When Ta<sub>3</sub>Nb<sub>2</sub>C<sub>5</sub> [R-3m, #166] is calculated with PET-MAD-S 1.6 (machine-learned potential), the shear modulus (Hill average) is 132.0 GPa, the Young's modulus (Hill average) is 333.7 GPa, the elastic constant C11 is 404.9 GPa, the elastic constant C12 is 123.5 GPa, the elastic constant C13 is 179.0 GPa and the elastic constant C33 is 345.6 GPa.